Calculated properties

When Y2Ni3ZnSi4 (P-4m2) is calculated with DFT-r2SCAN, the absorptive part of the interband relative permittivity at 3 eV is 13 and the absorptive part of the interband relative permittivity at 5 eV is 9.1. We ran DFT-r2SCAN on MgRu3B4 (Cmcm) and found that its absorptive part of the interband relative permittivity at 0.5 eV is 30, its absorptive part of the interband relative permittivity at 0.75 eV is 19, its absorptive part of the interband relative permittivity at 1 eV is 12, its absorptive part of the interband relative permittivity at 1.25 eV is 9.5, its absorptive part of the interband relative permittivity at 1.5 eV is 14 and its absorptive part of the interband relative permittivity at 2 eV is 17. When HfRhPtAl (I-4m2) is calculated with DFT-r2SCAN, the absorptive part of the interband relative permittivity at 3 eV is 14 and the absorptive part of the interband relative permittivity at 5 eV is 11. When Cu2Au4Ge (Cmmm) is calculated with DFT-r2SCAN, the absorptive part of the interband relative permittivity at 0.5 eV is 82, the absorptive part of the interband relative permittivity at 0.75 eV is 70, the absorptive part of the interband relative permittivity at 1 eV is 45, the absorptive part of the interband relative permittivity at 1.25 eV is 27, the absorptive part of the interband relative permittivity at 1.5 eV is 23 and the absorptive part of the interband relative permittivity at 2 eV is 16. When Dy (Im-3m) is calculated with DFT-r2SCAN, the absorptive part of the interband relative permittivity at 0.5 eV is 19, the absorptive part of the interband relative permittivity at 0.75 eV is 13, the absorptive part of the interband relative permittivity at 1 eV is 13, the absorptive part of the interband relative permittivity at 1.25 eV is 12, the absorptive part of the interband relative permittivity at 1.5 eV is 11 and the absorptive part of the interband relative permittivity at 2 eV is 13. When Ba4LaSn3O12 (Im-3m) is calculated with DFT-r2SCAN, the absorptive part of the interband relative permittivity at 0.5 eV is 3.0, the absorptive part of the interband relative permittivity at 0.75 eV is 2.7, the absorptive part of the interband relative permittivity at 1 eV is 0.64, the absorptive part of the interband relative permittivity at 1.25 eV is 0.55, the absorptive part of the interband relative permittivity at 1.5 eV is 0.51 and the absorptive part of the interband relative permittivity at 2 eV is 0.18. When Mn3Co4Al (I4/mmm) is calculated with DFT-r2SCAN, the absorptive part of the interband relative permittivity at 3 eV is 27 and the absorptive part of the interband relative permittivity at 5 eV is 6.9. We ran DFT-r2SCAN on LuRh4B4 (I41/acd) and found that its absorptive part of the interband relative permittivity at 0.5 eV is 86, its absorptive part of the interband relative permittivity at 0.75 eV is 47, its absorptive part of the interband relative permittivity at 1 eV is 25, its absorptive part of the interband relative permittivity at 1.25 eV is 22, its absorptive part of the interband relative permittivity at 1.5 eV is 26 and its absorptive part of the interband relative permittivity at 2 eV is 21. When Fr2Rb2CuO2 (C2/m) is calculated with r2SCAN+rVV10, the absorptive part of the interband relative permittivity at 3 eV is 1.5 and the absorptive part of the interband relative permittivity at 5 eV is 1.4. When BaPt5Ge3 (Cmcm) is calculated with DFT-r2SCAN, the absorptive part of the interband relative permittivity at 3 eV is 12 and the absorptive part of the interband relative permittivity at 5 eV is 7.4. We ran DFT-r2SCAN on Pd3Ag2Sn (Cmmm) and found that its absorptive part of the interband relative permittivity at 3 eV is 8.7 and its absorptive part of the interband relative permittivity at 5 eV is 5.7. When MgPdGa4 (Cmcm) is calculated with DFT-r2SCAN, the absorptive part of the interband relative permittivity at 0.5 eV is 97, the absorptive part of the interband relative permittivity at 0.75 eV is 80, the absorptive part of the interband relative permittivity at 1 eV is 61, the absorptive part of the interband relative permittivity at 1.25 eV is 48, the absorptive part of the interband relative permittivity at 1.5 eV is 39 and the absorptive part of the interband relative permittivity at 2 eV is 36. We ran r2SCAN+rVV10 on Ti3TaS8 (R-3m) and found that its absorptive part of the interband relative permittivity at 0.5 eV is 0.90, its absorptive part of the interband relative permittivity at 0.75 eV is 2.7, its absorptive part of the interband relative permittivity at 1 eV is 7.4, its absorptive part of the interband relative permittivity at 1.25 eV is 7.0, its absorptive part of the interband relative permittivity at 1.5 eV is 8.2 and its absorptive part of the interband relative permittivity at 2 eV is 16. When Sc6Zn5Ga (Cmmm) is calculated with DFT-r2SCAN, the absorptive part of the interband relative permittivity at 3 eV is 13 and the absorptive part of the interband relative permittivity at 5 eV is 7.8. We ran DFT-r2SCAN on YGaAl4 (Immm) and found that its absorptive part of the interband relative permittivity at 0.5 eV is 101, its absorptive part of the interband relative permittivity at 0.75 eV is 74, its absorptive part of the interband relative permittivity at 1 eV is 61, its absorptive part of the interband relative permittivity at 1.25 eV is 49, its absorptive part of the interband relative permittivity at 1.5 eV is 41 and its absorptive part of the interband relative permittivity at 2 eV is 32. We ran r2SCAN+rVV10 on CaNi (P63/mmc) and found that its absorptive part of the interband relative permittivity at 3 eV is 8.8 and its absorptive part of the interband relative permittivity at 5 eV is 2.7. We ran DFT-r2SCAN on CeZnGe (P63/mmc) and found that its absorptive part of the interband relative permittivity at 3 eV is 15 and its absorptive part of the interband relative permittivity at 5 eV is 10. When Ba2LaAu6 (P6/mmm) is calculated with DFT-r2SCAN, the absorptive part of the interband relative permittivity at 0.5 eV is 27, the absorptive part of the interband relative permittivity at 0.75 eV is 22, the absorptive part of the interband relative permittivity at 1 eV is 17, the absorptive part of the interband relative permittivity at 1.25 eV is 17, the absorptive part of the interband relative permittivity at 1.5 eV is 15 and the absorptive part of the interband relative permittivity at 2 eV is 9.8. We ran DFT-r2SCAN on La6RuIr2Pd (R3) and found that its absorptive part of the interband relative permittivity at 0.5 eV is 45, its absorptive part of the interband relative permittivity at 0.75 eV is 33, its absorptive part of the interband relative permittivity at 1 eV is 30, its absorptive part of the interband relative permittivity at 1.25 eV is 27, its absorptive part of the interband relative permittivity at 1.5 eV is 23 and its absorptive part of the interband relative permittivity at 2 eV is 17. When Sm5Si3C (P63/mcm) is calculated with DFT-r2SCAN, the absorptive part of the interband relative permittivity at 3 eV is 9.5 and the absorptive part of the interband relative permittivity at 5 eV is 10. When Ba2PtAu (Amm2) is calculated with DFT-r2SCAN, the absorptive part of the interband relative permittivity at 0.5 eV is 10, the absorptive part of the interband relative permittivity at 0.75 eV is 6.4, the absorptive part of the interband relative permittivity at 1 eV is 6.3, the absorptive part of the interband relative permittivity at 1.25 eV is 5.9, the absorptive part of the interband relative permittivity at 1.5 eV is 6.1 and the absorptive part of the interband relative permittivity at 2 eV is 14. When Hf3VIr12 (P4/mmm) is calculated with DFT-r2SCAN, the absorptive part of the interband relative permittivity at 3 eV is 18 and the absorptive part of the interband relative permittivity at 5 eV is 14. When La2Ni2Ga (Cmmm) is calculated with DFT-r2SCAN, the absorptive part of the interband relative permittivity at 3 eV is 12 and the absorptive part of the interband relative permittivity at 5 eV is 7.0. When Zr5TiN6 (C2/m) is calculated with DFT-r2SCAN, the absorptive part of the interband relative permittivity at 3 eV is 1.3 and the absorptive part of the interband relative permittivity at 5 eV is 4.8. When Ba2MgAu3Sb4 (P-4m2) is calculated with r2SCAN+rVV10, the absorptive part of the interband relative permittivity at 3 eV is 16 and the absorptive part of the interband relative permittivity at 5 eV is 6.8. When In3Te2Se (I4/mmm) is calculated with r2SCAN+rVV10, the absorptive part of the interband relative permittivity at 0.5 eV is 34, the absorptive part of the interband relative permittivity at 0.75 eV is 8.2, the absorptive part of the interband relative permittivity at 1 eV is 2.9, the absorptive part of the interband relative permittivity at 1.25 eV is 1.3, the absorptive part of the interband relative permittivity at 1.5 eV is 0.72 and the absorptive part of the interband relative permittivity at 2 eV is 2.9. When ZrV2Ru3 (P4/mmm) is calculated with DFT-r2SCAN, the absorptive part of the interband relative permittivity at 0.5 eV is 90, the absorptive part of the interband relative permittivity at 0.75 eV is 53, the absorptive part of the interband relative permittivity at 1 eV is 39, the absorptive part of the interband relative permittivity at 1.25 eV is 33, the absorptive part of the interband relative permittivity at 1.5 eV is 31 and the absorptive part of the interband relative permittivity at 2 eV is 47. We ran DFT-r2SCAN on Pt2CuAg (R3m) and found that its absorptive part of the interband relative permittivity at 0.5 eV is 40, its absorptive part of the interband relative permittivity at 0.75 eV is 41, its absorptive part of the interband relative permittivity at 1 eV is 33, its absorptive part of the interband relative permittivity at 1.25 eV is 25, its absorptive part of the interband relative permittivity at 1.5 eV is 20 and its absorptive part of the interband relative permittivity at 2 eV is 16. When Sr3In2Sn3 (Cmcm) is calculated with DFT-r2SCAN, the absorptive part of the interband relative permittivity at 3 eV is 14 and the absorptive part of the interband relative permittivity at 5 eV is 4.6. We ran DFT-r2SCAN on ZrRuSi (P-62m) and found that its absorptive part of the interband relative permittivity at 3 eV is 21 and its absorptive part of the interband relative permittivity at 5 eV is 10. When TiV2Co9 (P4/mmm) is calculated with DFT-r2SCAN, the absorptive part of the interband relative permittivity at 0.5 eV is 39, the absorptive part of the interband relative permittivity at 0.75 eV is 35, the absorptive part of the interband relative permittivity at 1 eV is 37, the absorptive part of the interband relative permittivity at 1.25 eV is 45, the absorptive part of the interband relative permittivity at 1.5 eV is 44 and the absorptive part of the interband relative permittivity at 2 eV is 47. We ran DFT-r2SCAN on Ti3Zn (Pm-3m) and found that its absorptive part of the interband relative permittivity at 0.5 eV is 72, its absorptive part of the interband relative permittivity at 0.75 eV is 55, its absorptive part of the interband relative permittivity at 1 eV is 44, its absorptive part of the interband relative permittivity at 1.25 eV is 40, its absorptive part of the interband relative permittivity at 1.5 eV is 33 and its absorptive part of the interband relative permittivity at 2 eV is 20.